Task: estimate the PBEsol on r²SCAN geometries result for a Be dopant on a Ti site (Be(Ti)) in TiSi2 (space group Cmcm) (remark: not checked against measurements).
Answer: dissolution energy of Be with elemental bulk Be and Ti as reference states 3.87 eV

Task: estimate the PBEsol on r²SCAN geometries result for a Hf dopant on a Mo site (Hf(Mo)) in MoN (space group Pnma) (rich limits set by the pure elements or spontaneous vacancies, ignoring other compounds) (remark: not checked against measurements; the perfect host can distort, which makes this less sure).
Answer: solution energy of Hf under Mo-rich conditions, relative to bulk Hf -2.02 eV and solution energy of Hf under N-rich conditions, relative to bulk Hf -3.09 eV